## YGaO3 (P4mm, No. 99)
rev-vdW-DF2 results
effective mass of electrons: 0.32 m_0

## Lu2GeO2 (I4/mmm, No. 139)
DFT-r2SCAN results
theoretical VBM–CBM gap: 0.00 eV

## V2Os (P-3m1, No. 164)
DFT-HSE06 results
remark: doubtful: it includes the strain energy of another functional's geometry
formation enthalpy: -0.45 eV atom⁻¹

## C3Br3N3 (C2/c)
r²SCAN+D3(BJ) results
remark: doubtful
harmonic average of the effective mass of holes over crystal directions: 1.577 m_0